DFT results

With PBEsol + Landauer transport, we obtain for Si solutes at the symmetric Σ11 (332)[1-10] tilt boundary in fcc Cu (substituting for Cu, 3.34 solute atoms per nm²) (remark: the same calculation in r2SCAN missed its lab check on pure metals' clean boundaries; may not be converged) a specific resistance added to the clean boundary's of 0.079 fΩ m², a specific resistance of 0.261 fΩ m², a mean electron reflection probability of 22.7 % and a Landauer conductance per area of 0.8681 ×10¹⁵ S/m².